r2SCAN predicts that La₄Ir₂Pt in I4̄2d has an absorption cross section per unit volume of a small sphere in water from 400 to 700 nm of 13 μm²/μm³ and an absorption cross section per unit volume of a small sphere in water from 700 to 1350 nm of 5.2 μm²/μm³. r2SCAN predicts that CuAuZn3 in P21/m has an absorption cross section per unit volume of a small sphere in water from 400 to 700 nm of 12 μm²/μm³ and an absorption cross section per unit volume of a small sphere in water from 700 to 1350 nm of 3.4 μm²/μm³. r2SCAN+rVV10 gives TiTe₂ in P6₃mc an absorption cross section per unit volume of a small sphere in water from 400 to 700 nm of 13 μm²/μm³ and an absorption cross section per unit volume of a small sphere in water from 700 to 1350 nm of 7.8 μm²/μm³. r2SCAN gives YNi₄Ge₂ in P4₂/mnm an absorption cross section per unit volume of a small sphere in water from 400 to 700 nm of 22 μm²/μm³ and an absorption cross section per unit volume of a small sphere in water from 700 to 1350 nm of 5.0 μm²/μm³. r2SCAN gives NbV₂C₂ in R3̄m an absorption cross section per unit volume of a small sphere in water from 400 to 700 nm of 13 μm²/μm³ and an absorption cross section per unit volume of a small sphere in water from 700 to 1350 nm of 4.8 μm²/μm³. r2SCAN+rVV10 gives Y₆SnAs₂Se₃ in C2/m an absorption cross section per unit volume of a small sphere in water from 400 to 700 nm of 14 μm²/μm³ and an absorption cross section per unit volume of a small sphere in water from 700 to 1350 nm of 14 μm²/μm³. r2SCAN gives Hf₂PdCu in P4/mmm an absorption cross section per unit volume of a small sphere in water from 400 to 700 nm of 27 μm²/μm³ and an absorption cross section per unit volume of a small sphere in water from 700 to 1350 nm of 4.8 μm²/μm³. r2SCAN predicts that SrAu₂Ga in R3̄m has an absorption cross section per unit volume of a small sphere in water from 400 to 700 nm of 34 μm²/μm³ and an absorption cross section per unit volume of a small sphere in water from 700 to 1350 nm of 3.4 μm²/μm³. r2SCAN predicts that Hf2InP in R-3m has an absorption cross section per unit volume of a small sphere in water from 400 to 700 nm of 13 μm²/μm³ and an absorption cross section per unit volume of a small sphere in water from 700 to 1350 nm of 4.4 μm²/μm³. r2SCAN+U gives Cu₃Ru₄O₁₂ in Im3̄ an absorption cross section per unit volume of a small sphere in water from 400 to 700 nm of 15 μm²/μm³ and an absorption cross section per unit volume of a small sphere in water from 700 to 1350 nm of 9.1 μm²/μm³. r2SCAN predicts that ZrSi₂ in Cmcm has an absorption cross section per unit volume of a small sphere in water from 400 to 700 nm of 9.8 μm²/μm³ and an absorption cross section per unit volume of a small sphere in water from 700 to 1350 nm of 4.1 μm²/μm³. r2SCAN gives NbMnPt2 in P4/mmm an absorption cross section per unit volume of a small sphere in water from 400 to 700 nm of 8.4 μm²/μm³ and an absorption cross section per unit volume of a small sphere in water from 700 to 1350 nm of 2.7 μm²/μm³. r2SCAN gives Ca₃Ga₂Al₄ in C2/m an absorption cross section per unit volume of a small sphere in water from 400 to 700 nm of 13 μm²/μm³ and an absorption cross section per unit volume of a small sphere in water from 700 to 1350 nm of 4.6 μm²/μm³. r2SCAN gives V₄Cr₃Al in P4/mmm an absorption cross section per unit volume of a small sphere in water from 400 to 700 nm of 7.2 μm²/μm³ and an absorption cross section per unit volume of a small sphere in water from 700 to 1350 nm of 4.4 μm²/μm³. r2SCAN predicts that Y₄B₃C₄ in P1̄ has an absorption cross section per unit volume of a small sphere in water from 400 to 700 nm of 14 μm²/μm³ and an absorption cross section per unit volume of a small sphere in water from 700 to 1350 nm of 11 μm²/μm³. r2SCAN predicts that Zr₆CuO in P1̄ has an absorption cross section per unit volume of a small sphere in water from 400 to 700 nm of 14 μm²/μm³ and an absorption cross section per unit volume of a small sphere in water from 700 to 1350 nm of 4.7 μm²/μm³. r2SCAN+rVV10 gives CuTa₂Se₆ in C2/m an absorption cross section per unit volume of a small sphere in water from 400 to 700 nm of 14 μm²/μm³ and an absorption cross section per unit volume of a small sphere in water from 700 to 1350 nm of 6.6 μm²/μm³. r2SCAN predicts that Nd₂Zn₆Ge₃ in P6̄2m has an absorption cross section per unit volume of a small sphere in water from 400 to 700 nm of 8.3 μm²/μm³ and an absorption cross section per unit volume of a small sphere in water from 700 to 1350 nm of 2.1 μm²/μm³. r2SCAN predicts that Ta₄GeC₂ in Cmcm has an absorption cross section per unit volume of a small sphere in water from 400 to 700 nm of 13 μm²/μm³ and an absorption cross section per unit volume of a small sphere in water from 700 to 1350 nm of 4.3 μm²/μm³. r2SCAN+rVV10 gives Ag2BeSnTe4 in I-42m an absorption cross section per unit volume of a small sphere in water from 400 to 700 nm of 5.8 μm²/μm³ and an absorption cross section per unit volume of a small sphere in water from 700 to 1350 nm of 2.6 μm²/μm³. r2SCAN gives AuSn in Fm3̄m an absorption cross section per unit volume of a small sphere in water from 400 to 700 nm of 6.1 μm²/μm³ and an absorption cross section per unit volume of a small sphere in water from 700 to 1350 nm of 1.8 μm²/μm³. r2SCAN+U predicts that V₆O₁₃ in C2/m has an absorption cross section per unit volume of a small sphere in water from 400 to 700 nm of 8.5 μm²/μm³ and an absorption cross section per unit volume of a small sphere in water from 700 to 1350 nm of 4.7 μm²/μm³. r2SCAN gives Ca₂Pt₆Ge in C2/m an absorption cross section per unit volume of a small sphere in water from 400 to 700 nm of 17 μm²/μm³ and an absorption cross section per unit volume of a small sphere in water from 700 to 1350 nm of 3.7 μm²/μm³. r2SCAN predicts that LaNi₄Si₄ in I4/m has an absorption cross section per unit volume of a small sphere in water from 400 to 700 nm of 13 μm²/μm³ and an absorption cross section per unit volume of a small sphere in water from 700 to 1350 nm of 4.3 μm²/μm³. r2SCAN+rVV10 gives BaLaTe₂ in P6₃/mmc an absorption cross section per unit volume of a small sphere in water from 400 to 700 nm of 5.7 μm²/μm³ and an absorption cross section per unit volume of a small sphere in water from 700 to 1350 nm of 20 μm²/μm³. r2SCAN gives La₂MgAu₄Ga₃ in P4̄m2 an absorption cross section per unit volume of a small sphere in water from 400 to 700 nm of 23 μm²/μm³ and an absorption cross section per unit volume of a small sphere in water from 700 to 1350 nm of 6.1 μm²/μm³. r2SCAN predicts that HfTa3Co2 in Fmm2 has an absorption cross section per unit volume of a small sphere in water from 400 to 700 nm of 12 μm²/μm³ and an absorption cross section per unit volume of a small sphere in water from 700 to 1350 nm of 3.7 μm²/μm³. r2SCAN predicts that ScMgPt2 in P4/mmm has an absorption cross section per unit volume of a small sphere in water from 400 to 700 nm of 21 μm²/μm³ and an absorption cross section per unit volume of a small sphere in water from 700 to 1350 nm of 5.5 μm²/μm³. r2SCAN predicts that Li2AgSn in Fm-3m has an absorption cross section per unit volume of a small sphere in water from 400 to 700 nm of 13 μm²/μm³ and an absorption cross section per unit volume of a small sphere in water from 700 to 1350 nm of 6.6 μm²/μm³. r2SCAN predicts that Hf₂FePd in P4/mmm has an absorption cross section per unit volume of a small sphere in water from 400 to 700 nm of 17 μm²/μm³ and an absorption cross section per unit volume of a small sphere in water from 700 to 1350 nm of 6.9 μm²/μm³. r2SCAN gives ZrNiRhGa in I-4m2 an absorption cross section per unit volume of a small sphere in water from 400 to 700 nm of 11 μm²/μm³ and an absorption cross section per unit volume of a small sphere in water from 700 to 1350 nm of 3.7 μm²/μm³. r2SCAN predicts that Mg₈RuCu₂ in Immm has an absorption cross section per unit volume of a small sphere in water from 400 to 700 nm of 15 μm²/μm³ and an absorption cross section per unit volume of a small sphere in water from 700 to 1350 nm of 4.3 μm²/μm³.